Calculated properties

Q: What does DFT-r2SCAN give for a (10-1)-oriented surface of Ga15Sn8TaO32 (space group P1, No. 1)?
A: The surface energy is 0.70 J/m².

Q: What does r2SCAN+rVV10 give for a (10-14)-oriented surface of NaSbSe2 (space group R-3m, No. 166)?
A: The surface energy is 0.31 J/m².

Task: estimate the DFT-r2SCAN result for a (10-2)-oriented surface of Zn12ZrGe5O24 (space group P1, No. 1).
Answer: surface energy 1.12 J/m²

Task: estimate the r2SCAN+rVV10 result for a (0001)-oriented surface of Cr2SiO8 (space group P-3, No. 147) (nonmagnetic calculation).
Answer: surface energy 0.16 J/m²

Task: estimate the r2SCAN+rVV10 result for a (100)-oriented surface of Ho2MgTe4 (space group Fd-3m, No. 227) (remark: may be polar).
Answer: surface energy 0.64 J/m²

Q: What does r2SCAN+rVV10 give for a (310)-oriented surface of Sc5GeTe4 (space group I4/m, No. 87)?
A: The surface energy is 0.64 J/m².

Q: What does DFT-r2SCAN give for the (101) surface of Y2IrO6 (space group P212121)?
A: The surface energy is 1.24 J/m².

Q: What does DFT-r2SCAN give for the (30-31) surface of LaNi2Ga3 (space group P6/mmm) (no spin)?
A: The surface energy is 1.29 J/m².

Task: estimate the DFT-r2SCAN result for a (010)-oriented surface of Ho2NiIn (space group Cmcm, No. 63) (nonmagnetic calculation).
Answer: surface energy 1.17 J/m²

Q: What does DFT-r2SCAN give for a (110)-oriented surface of Cs2MnS2 (space group Ibam, No. 72)?
A: The surface energy is 0.18 J/m².

Q: What does DFT-r2SCAN give for a (10-2)-oriented surface of NaCu7Ga8O16 (space group P1, No. 1) (remark: may be polar)?
A: The surface energy is 0.97 J/m².

Task: estimate the DFT-r2SCAN result for a (102)-oriented surface of Mn2Pd3Sn (space group C2/m, No. 12).
Answer: surface energy 1.29 J/m²